R-type H-MoTe2 homobilayer undergoing interlayer translation from AbA BcB to AbA CaC registry, at -2% biaxial strain, sites lettered from the bottom, anions in capitals by HSE06-D3(BJ) on r2SCAN+rVV10 geometries (remark: not checked against measurements) -> change in electrostatic potential difference across the slab (vacuum above minus vacuum below) 83.3 mV, switchable 2D polarization (half the absolute change in out-of-plane dipole moment per unit area) 0.369 pC/m
parallel bilayer of boron phosphide on WS2 sliding from AbA Bc to AbA Ca stacking, sites lettered from the bottom, anions in capitals, strained to a common lattice by rev-vdW-DF2 (remark: not checked against measurements; only one of the two stackings is stable, so it can't switch) -> change in electrostatic potential difference across the slab (vacuum above minus vacuum below) -18.7 mV, switchable 2D polarization (half the absolute change in out-of-plane dipole moment per unit area) 0.083 pC/m